Calculated properties

With r2SCAN, we obtain for an O atom (bonded to 1 In, 1 Ga and 1 Zn; 2.78 Å from the defect) at interstitial H (charge -1; as H on metal; nearest metals Zn at 1.6 Å, Zn at 1.7 Å, Zn at 2.5 Å, Zn at 2.9 Å and Zn at 3.1 Å) in amorphous InGaZnO4 of low density (5.53 g/cm³) (remark: not checked against measurements; a learned potential made the glass; usually not the lowest form at this charge; includes a lasting rearrangement of the glass; without the cell's charged background, about 0.2 eV higher per unit of positive charge; with the core hole its sign may differ) an initial-state O 1s core-level binding energy shift relative to the O average in the defect-free film of -0.66 eV and an initial-state contribution to the O 1s binding energy shift, referenced to the same atom with no defect present of -0.17 eV.